Simulation summary

Within PBEsol, the band of the O-H stretch of weakly hydrogen-bonded OH bonded to Si (the 3rd highest in wavenumber of 3 such; one mode per cell) at the reacting site after the step Hf-O-H* + HfCl4 → Hf-O-HfCl3* + HCl (earlier: HfCl4 binds at O-H and loses Cl as HCl, then H2O replaces the grafted group's Cl with OH, releasing HCl (three times)) on (101) surface of α-cristobalite SiO<sub>2</sub> with 4.9 Q³ silanols/nm² (cell area 1.6 nm²) (remark: such values missed their lab check in r2SCAN+rVV10; the product may have lower forms) is found to have a harmonic frequency of 3403 cm^-1.
The band of the Si-H stretch of SiH bonded to three Si (6 modes per cell) at the reacting site before the step Si-H* + Ru(EtCp)(dmpd) → Si-Ru(EtCp)* + Hdmpd (dmpd = 2,4-dimethylpentadienyl) on dimerized Si(100) slab (2×1 reconstruction, one terminal H per dimer atom) (cell area 1.2 nm²) was studied in PBEsol, where its intensity-weighted mean harmonic frequency equals 2097 cm^-1.